How well do first-principles methods describe ThRh (Cmcm)?

Formation energy: measured: -232.6 kJ/mol, or -1.205 eV/atom (formation enthalpy, orthorhombic, 298 K) | calculated: r²SCAN+rVV10 -0.973 eV/atom; AM05 -0.875 eV/atom; DFT-r2SCAN -0.998 eV/atom; MACE-MPA-0 (machine-learned potential) -0.967 eV/atom; LAK -1.029 eV/atom; DFT-PBEsol -0.899 eV/atom; DFT-PBE -0.938 eV/atom
Superconducting temperature: measured: 0.36 K (B_f) | calculated: PBEsol+SOC 0 K; DFT-r2SCAN 0 K
Band gap: measured: 0 eV (B_f, a metal, no gap) | calculated: LAK 0.00 eV; LDA (VWN) 0.00 eV; DFT-PBE 0.00 eV; r²SCAN+rVV10 0.00 eV; AM05 0.00 eV; DFT-PBEsol 0.00 eV; DFT-r2SCAN 0.00 eV